Computed values

Formula & Space group & Theory & Interband contribution to ε$_{2}$ at 0.5 eV & Interband contribution to ε$_{2}$ at 0.75 eV & Interband contribution to ε$_{2}$ at 1 eV & Interband contribution to ε$_{2}$ at 1.25 eV & Interband contribution to ε$_{2}$ at 1.5 eV & Interband contribution to ε$_{2}$ at 2 eV \\
\hline
PdSnSb & F-43m & r2SCAN & 29 & 16 & 5.4 & 17 & 32 & 29 \\